We ran r²SCAN+rVV10 on a bilayer of WSSe (S-W-Se from the bottom) on WSSe (Se-W-S from the bottom) midway between AbA BcB and AbA CaC stacking (sites lettered from the bottom, anions in capitals, in an applied vertical field D/ε0, positive upward, atoms held fixed) (remark: not checked against measurements) and found that its ΔE_tot w.r.t. AbA BcB stacking at an applied E-field of -2 V/nm is 15.87 meV per unit cell, its ΔE_tot w.r.t. AbA BcB stacking at an applied E-field of -1 V/nm is 15.56 meV per unit cell, its ΔE_tot w.r.t. AbA BcB stacking at an applied E-field of -0.4 V/nm is 15.37 meV per unit cell, its ΔE_tot w.r.t. AbA BcB stacking at an applied E-field of 0 V/nm is 15.25 meV per unit cell, its ΔE_tot w.r.t. AbA BcB stacking at an applied E-field of 0.4 V/nm is 15.12 meV per unit cell and its ΔE_tot w.r.t. AbA BcB stacking at an applied E-field of 1 V/nm is 14.92 meV per unit cell.